We ran HSE06@PBE on the (010) surface plane of RbAgHfTe$_{3}$ (space group P2$_{1}$/m, monoclinic) (slab thickness = 8.3 Å) and found that its calculated bandgap is 1.9 eV.
When TaNbW$_{2}$Se$_{8}$ (space group Pmm2, orthorhombic) is calculated with PBE+D3(BJ), the calculated bandgap is 0.0 eV.
When FeNiB2 (space group Amm2) is calculated with DFT-PBEsol, the mean density of states in a window of roughly ±0.4 eV centred on E$_{F}$ is 0.459 states/eV per atom, the spin polarization ratio near the Fermi energy is -4.66 % and the maximum local spin moment is 0.938 Bohr magnetons.
When the Va$_{O}$[0] defect (4-fold site) in PbGeO$_{4}$ (space group Cmmm, orthorhombic) (simulation box of 24 atoms) is calculated with DFT-PBE, the average outward displacement of the defect's nearest neighbors is -0.190 Å and the displacement d$_{max}$ of the most displaced host atom is 1.804 Å.
We ran PET-OMat-S (machine-learned potential) on MgPtMnO4 (space group Imma) and found that its θ$_{D}$^el is 375.3 K.
When a neutral Sb-on-Te antisite (site 2 of 4) in BiSb3Se2Te4 (space group Cm) (30-atom cell, from the pure elements) is calculated with r2SCAN+rVV10 (remark: doubtful: it includes the strain energy of another functional's geometry), the formation energy E$_{f}$ is 1.0 eV.
When Ge$_{7}$Si$_{5}$ (space group P3m1, trigonal) is calculated with DFT-HSE06, the calculated width of the largest electronic gap close to E$_{F}$ is 0.875 eV and the calculated ε(lowest unoccupied) − ε(highest occupied) is 0.875 eV.
When Mo$_{2}$SSe$_{3}$ (space group Pmn2$_{1}$, orthorhombic) is calculated with PBE+D3(BJ), the calculated smallest direct gap is 1.110 eV.
When the Va$_{Fe}$[0] defect in LaFeSi (space group P4/nmm, tetragonal) (24-site supercell, all Δμ = 0 relative to the elemental phases) is calculated with DFT-r2SCAN, the formation energy E$_{f}$ is 1.0 eV.
We ran DFT-PBE on the (010) surface plane of WMo$_{3}$N$_{2}$ (space group Imm2, orthorhombic) (slab thickness = 8.5 Å) and found that its surface energy σ is 2.0 J m-2.
We ran rSCAN on the Ge$_{Si}$ defect in hexagonal Ti$_{5}$Si$_{3}$ (x_Ge = 16.7%) and found that its mean density of states in a window of roughly ±0.4 eV centred on E$_{F}$ is 0.647 states/eV per atom.
When In2CN (space group R-3m) is calculated with DFT-PBE, the a is 3.343 Å, the lattice parameter c is 16.86 Å, the volumetric mass density is 7.809 g/cc, the mean nearest-neighbour distance is 2.380 Å and the shortest interatomic distance is 2.374 Å.